r2SCAN on HSE06 geometries predicts that N on O's site next to a vacancy of Al in θ-Al2O3 in C2/m (charge -1, spin 1/2, on the Al site with 4 O at a mean 1.77 Å and the O site with 3 Al at a mean 1.79 Å, about C1 symmetry, nucleus: O with 4 Al at 1.90 to 1.95 Å, 2.59 Å from the atom with the most spin) (remark: this charge is never the stable one) has an oxygen-17 quadrupole coupling constant (QCC) of 2.64 MHz and a N↑ − N↓ in the atom's Voronoi cell of 0.022 electrons.
r2SCAN on HSE06 geometries gives platinum substituting for zirconium (PtZr) in baddeleyite (zirconia) (charge -1, spin 1/2, about C1 symmetry, nucleus: O with 1 Pt at 2.12 Å and 3 Zr at 2.16 to 2.31 Å, 2.12 Å from the atom with the most spin) (remark: this charge is never the stable one) an oxygen-17 quadrupole coupling constant (QCC) of -4.09 MHz and a N↑ − N↓ in the atom's Voronoi cell of 0.011 electrons.